Simulation summary

Formula, Space group, Functional, Remark, Pugh's ductility index (B/G), Longitudinal sound velocity v_L [km s⁻¹], S-wave velocity V_S [km s⁻¹], Mean sound speed [km s⁻¹], Debye temperature (Θ_D) [K], Lower limit of lattice thermal conductivity [W/(m·K)]
MgCu4Ag, F-43m, DFT-r2SCAN, "metallic, and in good metals electrons carry most of the heat", 2.56, 4.81, 2.44, 2.73, 340, 0.94
Ba2NbWN5, "Cmc2_1, No. 36", DFT-r2SCAN, -, 2.47, 4.51, 2.31, 2.59, 301, 0.77
Y3Au2Ga9, "Immm, No. 71", DFT-r2SCAN, "metallic, and in good metals electrons carry most of the heat", 1.97, 4.31, 2.37, 2.65, 296, 0.71
RhGeSe, P21, DFT-r2SCAN, -, 1.68, 5.43, 3.13, 3.48, 396, 0.95
La2Pd2Sn, "P4/mbm, No. 127", DFT-r2SCAN, "metallic, and in good metals electrons carry most of the heat", 2.72, 3.81, 1.89, 2.12, 217, 0.50
Cs2Zr(PO4)2, "P-3m1, No. 164", DFT-r2SCAN, -, 2.66, 4.72, 2.36, 2.65, 297, 0.74
VCr3Mn2, Cm, DFT-r2SCAN, "metallic, and in good metals electrons carry most of the heat", 1.09, 5.35, 3.43, 3.77, 472, 1.2
La2Y3Rh2, "C2/m, No. 12", DFT-r2SCAN, "metallic, and in good metals electrons carry most of the heat", 1.98, 3.43, 1.89, 2.10, 205, 0.43
LaCuGeN, "P4/nmm, No. 129", DFT-r2SCAN, "metallic, and in good metals electrons carry most of the heat", 1.88, 5.32, 2.97, 3.30, 386, 0.96
Ca3PbH2, "Cmcm, No. 63", DFT-r2SCAN, -, 1.38, 4.20, 2.55, 2.82, 298, 0.65
NaAg3S2, "Fd-3m, No. 227", DFT-r2SCAN, -, 2.80, 3.00, 1.47, 1.66, 182, 0.45
LaGaSe2, "Cm, No. 8", r2SCAN+rVV10, -, 1.60, 4.32, 2.52, 2.80, 286, 0.61